First-principles data

Ti5Al2CN2 (R-3m), neutral C vacancy, 40-atom cell, from the pure elements
functional: HSE06 hybrid DFT
remark: doubtful: it includes the strain energy of another functional's geometry
formation energy: 3.29 eV

Al4CN2O (I-42m, #121), neutral V_{C} defect, 40-site supercell, all Δμ = 0 relative to the elemental phases
functional: MACE-MPA-0 (machine-learned potential)
formation energy: 2.46 eV

Mg3WRh4 (I4/mmm, #139), neutral Rh_{W} defect, 32-site supercell, all Δμ = 0 relative to the elemental phases
functional: rMS-RPBEl
remark: doubtful: it includes the strain energy of another functional's geometry
formation energy: 0.87 eV

RbIO2F2 (Pca21, #29), neutral V_{O} defect (2-fold site), 24-site supercell, all Δμ = 0 relative to the elemental phases
functional: GGA-PBEsol
formation energy: 1.61 eV

LaAu5Ga2Sn (P4/mmm, #123), neutral V_{Au} defect (8-fold site), 36-site supercell, all Δμ = 0 relative to the elemental phases
functional: r2SCAN+SOC
remark: doubtful: it includes the strain energy of another functional's geometry
formation energy: 0.58 eV

Hf2ZrIrAu2Al3 (Amm2), neutral Au vacancy, 36-atom cell, from the pure elements
functional: r2SCAN meta-GGA
formation energy: 3.31 eV

Cs2CaCd2Te4 (C2/m, #12), neutral V_{Te} defect (3-fold site), 36-site supercell, all Δμ = 0 relative to the elemental phases
functional: GGA-PBEsol
remark: doubtful: it relaxed to a cell whose proportions differ from the given one's by over 8%
formation energy: 2.07 eV

Sb3AsTe3 (C2/m, #12), neutral V_{As} defect, 42-site supercell, all Δμ = 0 relative to the elemental phases
functional: rVV10
formation energy: 1.55 eV

In5Al2P4Sb3 (Cm, #8), neutral V_{Sb} defect (next to 4 In), 42-site supercell, all Δμ = 0 relative to the elemental phases
functional: GAM
remark: doubtful: it includes the strain energy of another functional's geometry
formation energy: 0.74 eV

Ba3MgAg2 (P4/mmm), neutral Ag-on-Mg antisite, 24-atom cell, from the pure elements
functional: PET-OMat-S (machine-learned potential)
formation energy: -0.29 eV

Mo4Cr (I4/m, #87), neutral Mo_{Cr} defect, 25-atom supercell, Mo-rich conditions
functional: r2SCAN meta-GGA
formation energy: 0.11 eV

Ti2AlSn (P4/mmm), neutral Xe interstitial, 32-atom cell, from the pure elements
functional: r2SCAN+rVV10
formation energy: 9.20 eV

Al4PAsSb2 (Amm2, #38), neutral Al_{Sb} defect, 48-site supercell, all Δμ = 0 relative to the elemental phases
functional: DFT-LDA
remark: doubtful: it includes the strain energy of another functional's geometry
formation energy: 2.59 eV

BaCuAs (P213, #198), neutral O_{i} defect, 24-site supercell, all Δμ = 0 relative to the elemental phases
functional: HSE06 hybrid DFT
remark: doubtful: it includes the strain energy of another functional's geometry
formation energy: -1.65 eV

YAlSi (P31m, #157), neutral V_{Y} defect, 54-site supercell, all Δμ = 0 relative to the elemental phases
functional: DFT-LDA
remark: doubtful: it includes the strain energy of another functional's geometry
formation energy: 3.26 eV

Y8SiBi3Te4 (R-3m, #166), neutral V_{Te} defect (site 1 of 2), 32-site supercell, all Δμ = 0 relative to the elemental phases
functional: r2SCAN+SOC
remark: doubtful: it includes the strain energy of another functional's geometry
formation energy: 4.25 eV

Mo3Si4 (I4/mmm, #139), neutral V_{Mo} defect (10-fold site), 35-atom supercell, Si-rich conditions
functional: GGA-PBEsol
formation energy: 2.89 eV

Sc2GaAl2N5 (Imm2, #44), neutral V_{Al} defect (site 2 of 2), 50-site supercell, all Δμ = 0 relative to the elemental phases
functional: GGA-PBEsol
formation energy: 9.05 eV

Ag2AuVS4 (I-42m, #121), neutral v_{Au} defect, 32-site supercell, all Δμ = 0 relative to the elemental phases
functional: GGA-PBEsol
formation energy: 0.16 eV

Cs2Lu2Bi2S (I4/mmm, #139), neutral V_{S} defect, 35-site supercell, all Δμ = 0 relative to the elemental phases
functional: PET-OMAD-S (machine-learned potential)
formation energy: 4.01 eV

Ga4Al3As7 (C2, #5), neutral V_{Al} defect (site 2 of 2), 56-site supercell, all Δμ = 0 relative to the elemental phases
functional: HSE06 hybrid DFT
remark: doubtful: it includes the strain energy of another functional's geometry
formation energy: 4.99 eV

VSnS4 (P2/c, #13), neutral v_{S} defect (next to 2 Sn and 1 V), 24-site supercell, all Δμ = 0 relative to the elemental phases
functional: r2SCAN+D3(BJ)
formation energy: 0.67 eV

Ta8W (I4/mmm, #139), neutral O_{i} defect, 27-atom supercell, W-rich conditions
functional: HSE06 hybrid DFT
remark: doubtful: it includes the strain energy of another functional's geometry
formation energy: -3.21 eV

ordered Ge0.9Si0.1 (I-4, #82), neutral Ge_{Si} defect, 40-atom supercell, Si-rich conditions
functional: DFT-LDA
formation energy: -0.04 eV

MgIn2Se4 (P-42m), neutral Cu interstitial, 28-atom cell, from the pure elements
functional: GGA-PBEsol
formation energy: 0.71 eV

Y8Sn5Bi (I-4, #82), neutral Bi_{Y} defect (site 1 of 2), 28-site supercell, all Δμ = 0 relative to the elemental phases
functional: r2SCAN meta-GGA
formation energy: 1.84 eV

Nb15In (Pm-3m, #221), neutral O_{i} defect, 32-atom supercell, In-rich conditions
functional: GGA-PBEsol
formation energy: -3.48 eV

Si2Se, neutral Si-on-Se antisite in a sheet, 24-atom cell, Se-rich
functional: DFT-LDA
remark: doubtful: it includes the strain energy of another functional's geometry
formation energy: 2.07 eV

ordered Sn0.5Ge0.25Si0.25 (Cm, #8), neutral V_{Si} defect (site 3 of 3), 24-site supercell, all Δμ = 0 relative to the elemental phases
functional: HSE06 hybrid DFT
remark: doubtful: it includes the strain energy of another functional's geometry
formation energy: 2.16 eV

Au8CuIn2 (Immm, #71), neutral In_{Au} defect (12-fold site), 33-site supercell, all Δμ = 0 relative to the elemental phases
functional: r2SCAN+SOC
remark: doubtful: it includes the strain energy of another functional's geometry
formation energy: -0.20 eV

SrRhCoO6 (P312), neutral Rh interstitial, 27-atom cell, from the pure elements
functional: r2SCAN meta-GGA
formation energy: -2.12 eV

K2B2Se7 (P-1, #2), neutral Se_{B} defect, 44-site supercell, all Δμ = 0 relative to the elemental phases
functional: GGA-PBEsol
formation energy: 2.14 eV